{"compound": "Ge4SSe3", "space_group": "Pm", "system": "I substituting for S (site 1 of 2), 1 in 4", "method": "mBEEF", "remark": "doubtful: it includes the strain energy of another functional's geometry", "substitutional energy [eV]": 1.39}
{"compound": "Pt2CaB2C", "space_group": "I4/mmm", "system": "neutral Pt antisite on the B site, 30 atoms/cell", "method": "HSE06 hybrid DFT", "average DOS within approximately ±0.4 eV of the Fermi level [states/eV per atom]": 0.204}